formula  space group  theory  result  measured
orthorhombic BiSF  Pnma  r2SCAN shifted to the HSE06 gap + spin-orbit coupling  long-wavelength limit of the optical refractive index n<sub>∞</sub> 2.97; high-frequency dielectric constant ε<sub>∞</sub> 8.83; refractive index n (λ = 589 nm) 3.43; static electronic birefringence 0.113; optical birefringence at 589 nm 0.133; direct absorption edge (α = 1 μm⁻¹) 2.30 eV  -
trigonal ordered Ba<sub>1.5</sub>Sr<sub>0.5</sub>SiO<sub>4</sub>  P-3m1  r2SCAN shifted to the HSE06 gap  long-wavelength limit of the optical refractive index n<sub>∞</sub> 1.77; high-frequency dielectric constant ε<sub>∞</sub> 3.14; refractive index n (λ = 589 nm) 1.79; static electronic birefringence 0.042; optical birefringence at 589 nm 0.045; ν<sub>d</sub> 50  -
monoclinic PtBa<sub>8</sub>Si<sub>2</sub>O<sub>14</sub>  C2/m  r2SCAN shifted to the HSE06 gap  long-wavelength limit of the optical refractive index n<sub>∞</sub> 1.92; high-frequency dielectric constant ε<sub>∞</sub> 3.67; refractive index n (λ = 589 nm) 1.95; static electronic birefringence 0.065; optical birefringence at 589 nm 0.072; ν<sub>d</sub> 35  -
tetragonal ZrCs<sub>2</sub>Br<sub>5</sub>Cl  I4mm  r2SCAN+rVV10 shifted to the HSE06 gap  long-wavelength limit of the optical refractive index n<sub>∞</sub> 1.89; high-frequency dielectric constant ε<sub>∞</sub> 3.57; refractive index n (λ = 589 nm) 1.95; static electronic birefringence 0.024; optical birefringence at 589 nm 0.031; ν<sub>d</sub> 19  -
rhombohedral ordered MgTe<sub>0.25</sub>Se<sub>0.75</sub>  R3m  r2SCAN+rVV10 shifted to the HSE06 gap  long-wavelength limit of the optical refractive index n<sub>∞</sub> 2.15; high-frequency dielectric constant ε<sub>∞</sub> 4.63; refractive index n (λ = 589 nm) 2.25; static electronic birefringence 0.005; optical birefringence at 589 nm 0.006; direct absorption edge (α = 1 μm⁻¹) 3.41 eV  -
orthorhombic AgLi<sub>2</sub>Br<sub>3</sub>  Imm2  r2SCAN+rVV10 shifted to the HSE06 gap  long-wavelength limit of the optical refractive index n<sub>∞</sub> 1.77; high-frequency dielectric constant ε<sub>∞</sub> 3.13; refractive index n (λ = 589 nm) 1.80; static electronic birefringence 0.011; optical birefringence at 589 nm 0.012; ν<sub>d</sub> 32  -
o-P<sub>2</sub>O<sub>5</sub>  -  r2SCAN shifted to the HSE06 gap  long-wavelength limit of the optical refractive index n<sub>∞</sub> 1.57; high-frequency dielectric constant ε<sub>∞</sub> 2.47; refractive index n (λ = 589 nm) 1.58; static electronic birefringence 0.047; optical birefringence at 589 nm 0.049; ν<sub>d</sub> 84  refractive index 1.545 (O-form, orthorhombic, at 589 nm, least principal value), size of the birefringence 0.044 (orthorhombic (metastable))
trigonal FeK<sub>3</sub>As<sub>2</sub>O<sub>6</sub>  P-3m1  r2SCAN+U shifted to the HSE06 gap  long-wavelength limit of the optical refractive index n<sub>∞</sub> 1.95; high-frequency dielectric constant ε<sub>∞</sub> 3.82; refractive index n (λ = 589 nm) 2.07; static electronic birefringence 0.128; optical birefringence at 589 nm 0.165; direct absorption edge (α = 1 μm⁻¹) 2.82 eV  -